[ωB97M-V//ωB97X-D3(BJ)] gas-phase ion-pair dissociation e⁻ + RuHCl3 → RuCl3⁺ + H⁻ + e⁻ (remark: not checked against measurements; a ground state's spin is unsure): thermochemical threshold at 0 K = 11.27 eV
[optB88-vdW//rev-vdW-DF2] CHCHCCHCHCHC adsorbed on Pt(111) (remark: the same calculation in rev-vdW-DF2 missed its lab check): formation energy referenced to gas-phase CH4 and H2 = 7.05 eV
[HSE06 on r²SCAN+rVV10 geometries] yttrium-doped tetragonal ZrO2 (space group P42/nmc) with Y on 18.8% of its cation sites and compensating vacancies on 4.69% of its O sites, σ = 0, single SQS configuration, Zr26Y6O61 (remark: not checked against measurements; nearer to cubic than to tetragonal): calculated band gap (counting any defect levels) = 5.45 eV
[r²SCAN on r²SCAN+rVV10 geometries] (11-20)-oriented 180° domain wall in Al0.917Gd0.083N with the wurtzite structure, armchair IDB, one random alloy configuration, 240 sites (remark: not checked against measurements): DW energy = 233 mJ/m², mean barrier for sideways motion of the flat domain wall by one step = 277 mJ/m²
[PBE0-D3(BJ)//ωB97X-D3(BJ)] gas-phase dipolar dissociation e⁻ + Co(CO)2(NO)(OH2) → Co(CO)2(NO)⁻ + H2O⁺ + e⁻ (remark: not checked against measurements): thermochemical threshold at 0 K = 11.16 eV
[r2SCAN] Cu substituting for Al at the (211) twin boundary in θ-CuAl2, antisite areal density 1/0.74 nm⁻² (remark: not checked against measurements): Rice-Wang strengthening energy per antisite atom (positive = strengthening, negative = embrittling), antisite atom at its most stable site on either fracture surface = -0.04 eV, ΔW_sep per area (antisite at its most stable site on either fracture surface) = -0.01 J/m^2, ΔE_seg^s, bulk CuAl2 substitutional site → most stable site on either fracture surface, antisite atom (negative if segregation is favored) = -0.52 eV
[TASK on r²SCAN geometries] SiGe (F-43m) with 6.25% of the Si atoms replaced by Al (1.5×10²¹ cm⁻³), periodically doped ordered alloy, neutral impurities, r2SCAN cell parameters from before doping, excluding SOC (remark: not checked against measurements): conduction valley offset ΔE_L from the band edge (undoped host) = 0.541 eV, change with doping in the height of the L valley above the conduction band edge = 0.076 eV
[PBEsol on HSE06 geometries] Al2O3 on SiO2 (both amorphous), O vacancy (charge 0; 0.6 Å into the amorphous Al2O3 from the interface; nearest its centre are Si at 1.5 Å, Al at 1.6 Å and O at 2.5 Å) in a stack (remark: atoms' shifts narrowly missed their lab check; one small model of the interface): defect-induced initial-state ΔE_B(Si 2p) for one atom at a distance of 1.5 Å from the defect center = -0.30 eV, defect-induced initial-state ΔE_B(Al 2p) for one atom at a distance of 1.6 Å from the defect center = 0.14 eV, defect-induced initial-state ΔE_B(O 1s) for one atom at a distance of 2.5 Å from the defect center = -0.04 eV, defect-induced initial-state ΔE_B(O 1s) for one atom at a distance of 2.6 Å from the defect center = -0.01 eV, defect-induced O 1s XPS binding energy shift in the initial-state approximation for an atom located 2.7 Å from the center of the defect, ranked 3rd of the 3 types there in descending order of value = -0.19 eV, defect-induced O 1s BE shift without final-state effects (one atom 2.7 Å from the defect center, 2nd highest signed value of the 3 site types there) = -0.10 eV
[r²SCAN+rVV10 with PBEsol's Born charges and ε∞] rutile TiO2 with 2 Ga for Ti and 1 O vacancy in 8 formula units, lowest arrangement found, (110) film clamped to the lattice of MoO2, space group P1, the ideal rutile cell's axes a ≤ b, single domain at 0 K and fixed strain (remark: this method missed its lab check; for one orientation of the dopants; the cell is polar, so this may be a frozen ferroelectric's response; undoped rutile TiO2 comes out much too soft): lowest eigenvalue of ε(0) = 29.3, middle eigenvalue of the static dielectric tensor = 37.2, largest principal component of the total (electronic + ionic) static dielectric tensor = 50.9
[B3LYP-D4/C-PCM with no outer waters] Zn(CH3S)(H2O)4⁺ (aq), distorted trigonal bipyramidal, singlet, ligand bound by 1 thiol S; ligand, in any protonation state: methanethiolate: bond length from Zn to the ligand's thiol S = 2.265 Å, shortest Zn–O(aqua) bond length = 2.101 Å, d_max(Zn–OH2) = 2.218 Å
[PBEsol on r²SCAN geometries] amorphous Si2N2O with one added K atom, E_F − E_VBM = E_g/2 (remark: not checked against measurements; a learned potential made the glass; the guest binds to a flaw of the glass in some cells): energetically favored charge state = 1 e
[PBEsol] face-centered cubic Rh, pair made of the vacancy and substitutional W, in the lowest-lying minimum on its diffusion path (remark: a rival form or path lies close; this method missed its lab check): lowest principal elastic dipole moment (positive sign: defect expands the lattice) = -5.3 eV, second-largest principal component of the elastic dipole tensor (positive if the defect expands the lattice) = -5.3 eV, largest eigenvalue of the defect force-dipole tensor (positive when the defect expands the lattice) = -5.1 eV
[ωB97M-V/SMD//B3LYP-D4] the aqueous cleavage of the Si-Si bond of Si(OH)2-Si on an edge of a ten-atom cage cut from silicon and capped with H, as on a (100) face (a cluster model of silicon) by HF2⁻, 3 further explicit waters, etchant at 1 mol/L, associative path (remark: this method missed its lab check): relative electronic energy of the pre-reactive complex (separated reactants set to zero) = -60.2 kJ mol⁻¹, electronic energy of the first saddle point (Si–F bond making with H transfer) relative to the separated-reactant asymptote = -16.8 kJ mol⁻¹, electronic energy of the first intermediate (adduct) relative to the separated reactants = -46.5 kJ mol⁻¹, E_elec of the Si–Si cleavage transition state TS2 relative to the sum of the isolated reactant energies = -37.8 kJ mol⁻¹, INT2 electronic energy relative to infinitely separated reactants (bond broken, new substituent on the central atom) = -49.0 kJ mol⁻¹, electronic energy of TS3 (3 H transfers) relative to the separated reactants = -25.8 kJ mol⁻¹
[r²SCAN+rVV10] Ru(0001) whose terrace holds 1.0 F atoms per nm², etch step *RuF4 + *F → RuF5(g) (the Ru is an adatom, and takes F from the terrace), simulation cell with a 1.01 nm² cross-section parallel to the surface (remark: other bonds change too): r(Ru-F) at the TS, bond formed = 2.33 Å, Ru–F separation at the saddle point (shortest of 3 bonds broken in the reaction) = 2.01 Å, Ru–F separation at the saddle point (longest of 3 bonds broken in the reaction) = 3.61 Å, lower bound on the imaginary frequency of the transition state = 168 cm^-1
[CCSD(T)//PBE0-D3(BJ)] gas-phase reaction GeCl3(hfac) → GeCl3 + hfac, hfac: hexafluoroacetylacetonato (remark: not checked against measurements): BDE at 298 K = 299.7 kJ mol⁻¹
[scalar-relativistic MP2] pair of neutral H and Hf atoms in vacuum, state: lowest found, energy reference: free atoms (remark: not checked against measurements): interaction energy at a separation of 0.3 Å = 487.0 eV, interaction energy at a separation of 0.35 Å = 332.4 eV, interaction energy at a separation of 0.4 Å = 235.2 eV
[LAK with a full core hole on r²SCAN geometries] amorphous In-Ga-Zn oxide (In:Ga:Zn = 4:1:1), O atom (neighbours Ga at 1.82 Å (which has 4 O), Zn at 1.85 Å (4 O), In at 2.22 Å (4 O); 3.37 Å from the defect) at an O vacancy (charge 0; the missing O was bonded to 3 In and 1 Ga; nearest metals Ga at 1.5 Å, In at 1.8 Å, In at 2.3 Å, In at 2.8 Å and In at 3.8 Å), 1 eV broadening, energy scale calibrated to ZnO's measured peak (remark: not checked against measurements; a learned potential made the glass): oxygen K-edge photoabsorption cross section at peak 1 of 5 = 0.81 Mb, O K-edge XAS intensity at the top of peak 2 of 5 (as a cross section) = 0.84 Mb, O K-edge absorption cross section at the 3rd of 5 peaks = 0.74 Mb, peak absorption cross section σ_peak at the oxygen K edge (4th peak out of 5) = 0.59 Mb, peak absorption cross section σ_peak at the oxygen K edge (5th peak out of 5) = 0.48 Mb
[ωB97M(2)//PBE0-D3(BJ)] gas-phase reaction VCl3Br → VCl3 + Br: BDE at 298 K = 259.1 kJ mol⁻¹
[scalar-relativistic r²SCAN] pair of neutral Se and Bi atoms in vacuum, lowest-energy electronic solution found, head-on encounter, energy as E_CM (remark: not checked against measurements; lacks spin-orbit coupling, which matters here): minimum approach distance at an energy of 1 eV = 1.947 Å, minimum approach distance at an energy of 3 eV = 1.873 Å, minimum approach distance at an energy of 10 eV = 1.713 Å, minimum approach distance at an energy of 30 eV = 1.494 Å, minimum approach distance at an energy of 100 eV = 1.210 Å
[HSE06 on r²SCAN geometries] amorphous In-Ga oxide (In:Ga = 2:1), O atom (bonded to 3 In and 1 Ga; 2.82 Å from the defect) at an O vacancy holding two H (charge 0; as two H on metals; the missing O was bonded to 3 In and 1 Ga; nearest metals Ga at 1.9 Å, In at 2.2 Å, In at 2.3 Å, In at 2.5 Å and In at 3.4 Å) (remark: such values missed their lab check; a learned potential made the glass): ¹⁷O QCC (C_Q) = 2.39 MHz
[r2SCAN] amorphous form of Ga2O3, Ga atom (bonded to 5 O; 3.94 Å from the defect) at an O vacancy holding two H (charge 0; as two H on metals; the missing O was bonded to 3 Ga; nearest metals Ga at 1.6 Å, Ga at 1.8 Å, Ga at 2.7 Å, Ga at 2.8 Å and Ga at 3.4 Å) (remark: not checked against measurements; a learned potential made the glass; with the core hole its sign may differ): initial-state Ga 1s core-level shift (CLS) from the mean Ga binding energy in the defect-free film = 0.77 eV, initial-state Ga 1s core-level shift (CLS) from the same atom's binding energy in the pristine structure = -0.15 eV
[rev-vdW-DF2//r²SCAN+rVV10] clean Si(001)-2×1 with +1.5% in-plane biaxial strain, reaction Sn (second layer) + Si (top layer) → Sn (top layer) + Si (second layer) (direct exchange between the top two layers; the two bonded atoms swap places directly, with no adatom or vacancy to help), cell cross-section 2.44 nm² parallel to the surface (remark: not checked against measurements; a bare dimer is flat rather than buckled in some state; on this stretched face a flat dimer may be lower): activation energy = 0.99 eV, reverse barrier height with respect to an intermediate = 1.49 eV
[LAK on r²SCAN geometries] amorphous oxide with a metal composition of In:Ga:Zn = 2:1:1, O atom (neighbours In at 2.05 Å (which has 5 O), In at 2.06 Å (5 O), In at 2.17 Å (6 O); 2.97 Å from the defect) at an O vacancy (charge +1; the missing O was bonded to 3 In and 1 Ga; nearest metals In at 1.9 Å, Ga at 2.2 Å, In at 2.7 Å, In at 3.4 Å and In at 3.6 Å) (remark: a learned potential made the glass; this form is never the stable one in HSE06): s contribution to the local spin moment in the PAW sphere = 0.007 electrons, spin-up minus spin-down p occupancy of the atom's PAW sphere = 0.060 electrons
[HSE06] HfO2 (polar orthorhombic Pca2₁) doped with Lu on 18.8% of the cation sublattice and charge-balanced by vacancies on 4.69% of O sites, σ = 0, single SQS configuration, Hf26Lu6O61 (remark: not checked against measurements; the polar phase is strongly distorted; a more distorted form of the stress-free polar phase is lower): calculated band gap (counting any defect levels) = 5.65 eV
[r²SCAN + transition-state theory with r²SCAN vibrations] Al3V [#139], D0_22-ordered, no deviation from stoichiometry (remark: this method missed its lab check on diffusion in compounds; uses lower magnetic states in which it wasn't relaxed; a lower path may exist): local Arrhenius slope −k_B ∂ln D/∂(1/T) at 300 °C for net-transport, non-tracer D of V within the basal plane = 4.21 eV, base-10 logarithm of the in-plane (basal) diffusion coefficient of V for net transport rather than tracer motion, in cm²/s, at 100 °C = -57.0, base-10 logarithm of the in-plane (basal) diffusion coefficient of V for net transport rather than tracer motion, in cm²/s, at 300 °C = -37.2, base-10 logarithm of the in-plane (basal) diffusion coefficient of V for net transport rather than tracer motion, in cm²/s, at 400 °C = -31.7, D_0 of V for net transport (not tracer), ⟂ c = 0.7 cm²/s, V_a of basal-plane D_V (net-transport diffusivity, not tracer) = 1.61 atomic volumes
[rev-vdW-DF2] antimony substituted for one silicon atom 1.4 Å beneath the silicon-terminated (011) surface of RhSi with the MnP-type structure, c > a > b cell setting, Sb does not stay on the site when relaxed (remark: this method missed its lab check on pure metals): energy change on replacing one silicon atom with antimony drawn from gaseous SbH3 less 3/2 H2, the removed atom going to solid silicon = -0.46 eV, E_segr from a like site at 4.2 Å depth to this site (negative if exothermic) = -0.35 eV
[DD-r²SCAN] monoclinic HfO2 [#14], pair made of an interstitial H atom and O-site F, O site with Hf coordination number 3 and average bond distance 2.08 Å, supercell moment 0 μB for charge +2, 1 μB for charge +1 (remark: one charge is never the lowest (negative U); the pair isn't bound at some charges; the host also self-traps holes; such values missed their lab check): vertical emission energy for radiative hole capture at charge state +1 = 4.71 eV
[r²SCAN-D4//ωB97X-D3(BJ)] gaseous NiF(OH)⁺, quartet, cation of: fluoro(hydroxo)nickel (remark: the doublet is spin-contaminated, so the true gap may differ much): E_elec(S = 1/2) − E_elec(S = 3/2) = 0.55 eV
[r²SCAN+rVV10] EtSH adsorbed on α-cristobalite SiO2(101) with 4.9 single silanols per nm², molecular adsorption, coverage 0.61 nm⁻² (remark: this method missed its lab check): ΔE_ads (negative means binding) = -0.62 eV
[r²SCAN with half a core hole] amorphous form of InGaZnO4, O atom (neighbours Ga at 1.83 Å (which has 4 O), Zn at 1.95 Å (4 O), In at 2.06 Å (5 O); 2.53 Å from the defect) at an O vacancy (charge 0; the missing O was bonded to 1 In and 2 Zn; nearest metals Zn at 1.9 Å, In at 1.9 Å, Zn at 2.3 Å, Ga at 2.8 Å and Ga at 3.0 Å) (remark: such values missed their lab check; a learned potential made the glass): shift in the O K-edge absorption threshold with respect to the same atom without the defect = -0.15 eV, defect-induced shift of the same atom's O K-edge absorption centroid = -0.16 eV
[r²SCAN+rVV10] In3AlAs4 [#215], In-site Na, ordered alloy: Bader charge of the Na atom in charge state 0 = 0.80 e, Bader charge of the Na atom in charge state -2 = 0.79 e
[HSE06-D3(BJ)//r²SCAN+rVV10] α-PdCl2(110) surface, reaction Pd* + CO(g) → Pd(CO)* at a top Pd atom (originally bonded to 4 Cl), simulation cell with a 1.55 nm² cross-section parallel to the surface (remark: not checked against measurements): reaction energy of ligand uptake = -0.03 eV